Computed values

Cd3F2Br4 (space group I4/mmm) (at 3 GPa) was studied in PBE, where its change in volume equals -8.844 %.